Simulation summary

VTiO₄ (space group Pc, no. 7), (010) surface, 13.7 Å film / r²SCAN / work function φ: 5.67 eV
In₂BiSbTe₆, In_{Te}× defect (next to 2 Bi and 1 In) in a sheet, 20-atom cell / PBE (remark: doubtful) / work function φ: 4.15 eV